Simulation summary

freestanding Hf₀.₅Zr₀.₅O₂ membrane with (001) faces and 5 cation layers, derived from the polar oIII polymorph (Pca2_1), adsorbate-free, polar axis c, Hf and Zr ordered in alternate layers, +/− faces defined by the as-cleaved polarization / r²SCAN+rVV10 (remark: this method missed its lab check; the film left that phase as it relaxed, and what it became depends on the search) / cation layer 1–2 spacing change vs. bulk (layer 1 at the positive polar face) 5.2 % / cation layer 2–3 spacing change vs. bulk (layer 1 at the positive polar face) 5.1 % / cation layer 3–4 spacing change vs. bulk (layer 1 at the positive polar face) 4.1 % / cation layer 4–5 spacing change vs. bulk (layer 1 at the positive polar face) 7.6 %
amorphous In-Ga-Zn-O (In:Ga:Zn = 5:1:6), O atom (neighbours Ga at 1.84 Å (which has 4 O), In at 2.21 Å (6 O), In at 2.36 Å (5 O)), pristine, quenched model 3 / HSE06 ΔSCF on r²SCAN geometries (remark: not checked against measurements; a learned potential made the glass) / core-electron binding energy shift ΔCEBE of O 1s from the O mean in the defect-free film -0.03 eV
tetragonal TaMoN (space group P4/nmm) / r²SCAN + Boltzmann transport (remark: this method missed its lab check; the phonons aren't converged; the lattice has imaginary phonons at 295 K in one or more functionals) / a-axis phonon-limited resistivity at 673 K 22.6 μΩ·cm / ρ_c(673 K), phonon-limited 164 μΩ·cm / ρ_ph,avg at 673 K (average over directions) 31.7 μΩ·cm
interstitial H near the interfaces of the Hf₀.₅Zr₀.₅O₂/SiO₂ stack on Si(001), 2.8 Å into the amorphous SiO2 from interface 3, the second interface of SiO2 with Hf0.5Zr0.5O2, bonded to 1 O at charge +1, bonded to 1 Si at charge -1 / TASK (remark: one site in one model; includes a wider rearrangement of the stack; the same calculation in HSE06 missed its lab check) / thermodynamic transition level ε(+1/-1) relative to the Si valence band maximum 0.31 eV
tetragonal Mo₂N (space group I4₁/amd), free-standing 0.79 nm thick (001) film, 12 atomic layers, 300 K, current along the less conductive in-plane <100> axis / PBEsol on rescaled r²SCAN geometries (remark: not checked against measurements) / width-normalised Sharvin conductance G_Sh/W 3.96 G₀/nm / ballistic conductance per unit area 0.390 ×10¹⁵ S/m² / specific ballistic conductance (G/A) divided by its bulk value 0.409 / conductivity relative to bulk at the same constant relaxation time 0.279
trigonal Ta₂C (space group P3̄m1), Mo_Ta / DFT-r2SCAN / QTAIM atomic charge q(Mo) 0.47 e / local magnetic moment on Mo 0.0 Bohr magnetons / defect relaxation volume -1.9 Å^3 / shortest molybdenum-carbon distance 2.16 Å
OSG (SiCOH) with two methyl groups per three Si atoms (modeled as Si₂₇C₁₈O₄₅H₅₄), reaction Si-O + H2O → Si-OH + H-O of one molecule with one Si-O bond, one bond selected for low E_TS, r = 1.63 Å, CN(attacked Si) = 4 O, CN(leaving O) = 2 Si, θ(Si–O–Si) = 126° / r²SCAN+rVV10 (remark: the glass is a bond-switching model) / zero-point correction ΔE_ZPE for the intact molecule adjacent to the bond before reaction (vs. isolated molecule and pristine glass) 0.08 eV / zero-point correction to E_TS, with the free gas and the empty glass as reference 0.00 eV / ZPE correction to ΔE_rxn (relative to the separated gas molecule and glass) 0.08 eV
SnF₄(001), reaction Sn(HCOO)* + 3 F* → Sn vacancy + SnF3(HCOO)(g) at a top Sn atom (originally bonded to 6 F), 1.65 nm^2 surface supercell / RPBE//r²SCAN+rVV10 (remark: not checked against measurements) / desorption energy (E_des) of the etch product 1.14 eV
SiOCH model surface of methylated a-SiO₂ (2.8 Si-CH₃/nm², 1.4 OH/nm²), RuO4 adsorbed on a full inhibitor layer of (dimethylamino)trimethylsilane (bound by SiMe3(NMe2) + H* → SiC3H9* + C2H7N; 0.7 per nm²), in-plane cell area 1.45 nm², pressure of the gas 10 Pa / transition-state theory on optB88-vdW//r²SCAN+rVV10 (remark: not checked against measurements; one patch of a glass that a learned potential made; the slab may have a lower form; with estimated vibrations) / log10 of the equilibrium fractional coverage of the molecular (non-dissociated) precursor state at 250 °C, ignoring its reactions -5.5
clean (2 × 1) Si(001) surface, band of the antisymmetric Si-H stretch of SiH2 bonded to Ge and Si (one mode per cell) at the reacting site after the step Si2H6(g) → Si2H5* + H* (at neighbouring atoms of two dimers in one row (bare Si and bare Ge)), supercell cross-section 2.4 nm² / rev-vdW-DF2 (remark: the product may have lower forms) / average length of the stretching bonds 1.498 Å
amorphous Ga-Zn mixed oxide with a molar Ga-to-Zn ratio of 1:2, Zn atom (bonded to 4 O; to 5 O without the defect; 2.30 Å from the defect) at an O vacancy holding two H (charge +2; as one H on metal and a hydroxyl; the missing O was bonded to 2 Ga and 1 Zn; nearest metals Ga at 1.8 Å, Ga at 1.9 Å, Zn at 2.3 Å, Zn at 2.7 Å and Zn at 3.6 Å) / LAK on r²SCAN geometries (remark: such values missed their lab check; a learned potential made the glass) / zinc-67 quadrupolar coupling C_Q 48.4 MHz
freestanding (100)-oriented antipolar Pbca ZrO₂ thin film with a thickness of 5 cation layers, pristine surface, indexed using lattice parameters 10.1, 5.3 and 5.1 Å / HSE06 on r²SCAN+rVV10 geometries (remark: this method missed its lab check; it may have no barrier to the lower form; only metastable; the k-mesh can miss a band edge) / ionization energy (IE) from the bulk VBM to the higher of the two faces' vacuum levels 8.52 eV / depth of the bulk valence band maximum below the lower of the two surface vacuum levels 8.42 eV
glassy Ni₅₀Ta₅₀, non-spin-polarized DFT / DFT-r2SCAN (remark: not checked against measurements; a learned potential made the glass; rough, from one cell) / bulk modulus 230 GPa
hydrogenated a-Si containing 10 atomic percent hydrogen (represented by H₁₂Si₁₀₈), reaction Si-Si + NH3 → Si-NH2 + H-Si of one molecule with one Si-Si bond, one 2.49 Å Si–Si′ bond selected for low TS energy, attacked Si with 4 Si nearest neighbors, leaving Si′ with 4, ∠Si–Si′–Si = 82°, 111°, 132° from this bond / transition-state theory on r²SCAN+rVV10 (remark: not checked against measurements; a learned potential made the glass; some cells of the glass have a lower form; the highest of 2 saddles; no tunnelling or back reaction) / log10 of the rate in s⁻¹, normalized per bond, at the equilibrium gas loading for 1 bar and 400 °C 1.6 / log10 of the rate in s⁻¹, normalized per bond, at the equilibrium gas loading for 1 bar and 900 °C 3.3
electron-induced loss of a singly charged bromine cation from gas-phase GaBr₂I leaving neutral GaBrI and 2 free electrons / PBE0-D3(BJ)//ωB97X-D3(BJ) (remark: not checked against measurements) / thermochemical threshold E_th(0 K) 15.16 eV
the gas-phase dissociative ionization e⁻ + CuCp(C2H4) → CuCp⁺ + C2H4 + 2 e⁻ / r²SCAN-D4//ωB97X-D3(BJ) (remark: not checked against measurements) / thermochemical threshold E_th(0 K) 9.58 eV
Ni2Si (space group Pnma), interstitial Ni, Ni-Ni dumbbell on Ni's site, oriented about ⟨001⟩ / PBEsol + dilute-defect thermodynamics with r²SCAN vibrations (remark: not checked against measurements) / log10 c_eq (per lattice site) at 400 °C, stoichiometric composition -21.9 / log10 of the equilibrium defect site fraction (per lattice site) at 400 °C, 0.2 at.% Ni excess -20.3 / log10 of the equilibrium defect site fraction (per lattice site) at 400 °C, 0.2 at.% Si excess -26.3
As dangling-bond defect (two As–Ga back bonds, one As–Al) in the interfacial region of Al₂O₃ on As-terminated GaAs(001), 1.0 Å into the GaAs from interface 2, the lower As-terminated (001) face of GaAs against Al2O3, total charge 0, reaction: among the atoms of As• + HF, a step that breaks As-H and Al-F and forms As-H and Al-F / HISS (remark: one path at one site in one model; a more direct path may be much lower; the dangling bond's spin starts on another atom; an end point may not be fully relaxed; more than one step, with one saddle converged; not checked against measurements) / energy of the transition state relative to the neutral passivated site alone and a free H atom -1.19 eV
gaseous ZnHF, name: fluorohydridozinc / ωB97M-V without VV10//ωB97X-D3(BJ) (remark: not checked against measurements) / rotationally averaged electronic polarisability in the static limit 3.66 Å^3
amorphous In-Ga-Zn oxide (In:Ga:Zn = 10:1:1), Zn atom (bonded to 4 O; 3.05 Å from the defect) at an O vacancy holding one H (charge +1; as H on metal; the missing O was bonded to 3 In; nearest metals In at 2.1 Å, In at 2.3 Å, In at 2.4 Å, In at 2.9 Å and Zn at 3.2 Å) / LAK on r²SCAN geometries (remark: such values missed their lab check; a learned potential made the glass) / zinc-67 quadrupolar coupling C_Q 18.5 MHz
gas-phase ion-pair formation e⁻ + Zn(CH2Ph)Cl → ZnCl⁻ + CH2Ph⁺ + e⁻ / PBE0-D3(BJ)//ωB97X-D3(BJ) (remark: not checked against measurements) / thermochemical threshold E_th(0 K) 7.73 eV
B-substituted Al₀.₇₅Sc₀.₂₅N in the layered hexagonal phase, kept flat, with B at 2.08% cation-site occupancy, cell and ions relaxed to zero stress, single Al₃₅Sc₁₂BN₄₈ SQS cell / DFT-r2SCAN (remark: the same calculation in HSE06 missed its lab check) / calculated VBM–CBM gap (counting any defect levels) 2.15 eV
H/GaN(0001), with the reaction site excluded from the H coverage, reaction GaH(g) + NH2* → NH(GaH2)* (insertion in a surface bond) at a surface Ga atom, H on 3 of every 4 surface atoms, including a neighbouring Ga, 1.05 nm² slab cell / RPBE//r²SCAN+rVV10 (remark: not checked against measurements; the surface rearranged as it relaxed) / E_a (relative to the adsorbed state) 2.58 eV / E_TS relative to separated reactants 0.41 eV / E_a,rev 1.66 eV
the gas-phase reaction SiMe3I → SiMe3 + I / a collision-limit estimate on r²SCAN-D4//PBE0-D3(BJ) (remark: not checked against measurements) / common logarithm of an upper bound on the high-pressure-limit rate constant in s⁻¹ at 200 °C -19.2 / common logarithm of an upper bound on the high-pressure-limit rate constant in s⁻¹ at 300 °C -12.9 / common logarithm of an upper bound on the high-pressure-limit rate constant in s⁻¹ at 400 °C -8.5